First-principles data

| Formula | System | Functional | Remark | Result |
|---|---|---|---|---|
| InAlP2 (P-4m2) with Si on 12.5% of the Al sites (1.4×10²¹ cm⁻³) | ordered alloy, periodic array of neutral dopants, at the undoped r2SCAN lattice, no spin-orbit coupling | LAK on r2SCAN geometries | not checked against measurements | undoped-host energy of the Γ–Z conduction valley 0.21 of the way from Γ toward Z, measured from the CBM 0.137 eV; doping-induced change in the energy of the conduction valley at 0.21 of the way along Γ→Z relative to the CBM -0.066 eV; EC,R − E_CBM (undoped host) 0.324 eV; Δ(ER − E_CBM) of the conduction valley at R on doping -0.034 eV |
| InAlP₂ (P-4m2) with O replacing 6.25% of the P atoms, i.e. 1.4×10²¹ O atoms per cm³ | chemically ordered alloy, periodic neutral impurities, r2SCAN lattice of the undoped host, spin-orbit coupling neglected | TASK on r2SCAN geometries | not checked against measurements | undoped-host energy of the Γ–Z conduction valley 0.21 of the way from Γ toward Z, measured from the CBM 0.113 eV; doping-induced change in the energy of the conduction valley at 0.21 of the way along Γ→Z relative to the CBM -0.023 eV; EC,R − E_CBM (undoped host) 0.117 eV |